Within DFT-PBEsol, the Ga2Se3 analogue of monolayer α-In2Se3 (at +4% biaxial strain, in a form that is polar, but stacked as AbBaC, on the polar form's lattice) (remark: not checked against measurements) is found to have an energy relative to the polar form of 3.77 meV per 5-atom cell.
the In2S3 analogue of monolayer α-In2Se3 (in a form that is polar, but stacked as AbBaC, on its own relaxed lattice) was studied in r2SCAN+rVV10 (remark: not checked against measurements), where its energy relative to the polar form equals 4.87 meV per 5-atom cell.
the Ga2S3 analogue of monolayer α-In2Se3 (at -1% biaxial strain, in a form with sixfold metals and the middle anion centred (AbCaB), on the polar form's lattice) was studied in DFT (r2SCAN) (remark: not checked against measurements), where its energy relative to the polar form equals 441.80 meV per 5-atom cell.